Computed values

| Compound | Space group | Theory | Remark | Zone-center LO phonon frequency [cm⁻¹] | observed |
|---|---|---|---|---|---|
| tetragonal MoSrO4 | - | PBE+D3 | the highest of several in any direction | 893 | - |
| RbClO3 | R3m | r2SCANh | the highest of several in any direction | 1053 | - |
| zincochromite (Cr2ZnO4) | - | PBE0 | the highest of several | 723 | - |
| cubic ZrBaO3 | - | B3LYP | the highest of several | 676 | - |
| SbSeI | Pnma | revPBE+D3 | the highest of several in any direction | 212 | - |
| geikielite (TiMgO3) | R-3 | PBE+D3 | the highest of several in any direction | 794 | - |
| spinel Co3O4 | - | r2SCAN+D4 | the highest of several; with HSE06's ε∞ | 715 | - |
| B1 NbC | - | revPBE | the same as its TO mode, since it is a metal in this method | 508 | - |
| bismoclite (BiOCl) | - | PBE | the highest of several in any direction | 510 | - |
| chalcopyrite SnZnP2 | - | HSE06 | the highest of several in any direction | 368 | - |
| GaN | - | r2SCAN0 | the highest of several in any direction | 778 | zone-centre LO phonon 734 cm⁻¹ |
| monoclinic WZnO4 | - | r2SCAN+D4 | the highest of several in any direction | 901 | - |